Computed values

| Crystal | Space group | Case | observed | Functional | Result |
|---|---|---|---|---|---|
| Ba₂AgZn₃ | No. 69 | - | - | r2SCAN | calculated density 5.59 g/cm³; energy above the convex hull of competing phases 26 meV atom⁻¹; E_coh 2.11 eV atom⁻¹; electronic DOS g(EF) 0.62 per eV per atom |
| Sr₃CuGa₂ | No. 15 | (0 1 0)-oriented surface | - | r2SCAN | surface formation energy 0.4 J m-2 |
| inverse spinel NiGa₂O₄ | No. 74 | - | - | r2SCAN+U | shear elastic modulus 94 GPa; Young's modulus E 245 GPa |
| Al₄SnC₄ | No. 186 | (0001)-oriented surface | - | r2SCAN | surface formation energy 1.2 J m-2 |
| maleevite (BaSi₂B₂O₈) | - | - | - | HSE06 | calculated minimum direct band gap 7.55 eV |
| MgGeF₆ | No. 148 | - | - | HSE06 | calculated bandgap 8.8 eV |
| AuScW2O8 | P2/c | - | - | r2SCAN | calculated minimum direct band gap 1.15 eV |
| Al₄SnSb₂Te | No. 121 | - | - | r2SCAN+rVV10 | calculated density 4.19 g/cm³; energy above the convex hull of competing phases 42 meV atom⁻¹; E_coh 3.50 eV atom⁻¹ |
| La₂Zn₂O₅ | No. 9 | - | - | r2SCAN | net spin moment 0.0 μB per atom |
| BaGa₂Se₄ | No. 66 | - | density 4.78 g/cm³ (SrAl2Se4 type, directly measured density) | r2SCAN | calculated density 4.77 g/cm³; energy above the convex hull of competing phases -38 meV atom⁻¹; E_coh 3.83 eV atom⁻¹ |
| Mg₈Cd₈OTe₃Se₁₂ | No. 5 | (1 0 0)-oriented surface | - | r2SCAN | surface formation energy 0.6 J m-2 |
| MnAl₂ | No. 139 | - | - | PBEsol | maximum local moment m_max 1.15 μB; saturation magnetic polarisation Js 0.00 T; modulus of the electron spin polarization P(EF) 0.00 %; E(lowest non-FM order) − E(FM) -10 meV per magnetic atom |
| ThFe2SiC | Cmcm | - | - | PBEsol | net spin moment 0.0 μB per atom |
| Cd₃BeS₄ | No. 121 | - | - | HSE06+D3 | net spin moment 0.0 μB per atom |
| Ca₁₆HfGe₁₅O₄₈ | No. 2 | - | - | r2SCANh | net spin moment 0.0 μB per atom |
| chalcopyrite InGaP2 | I-42d | - | - | r2SCAN | cell volume per atom 23 A^3/atom |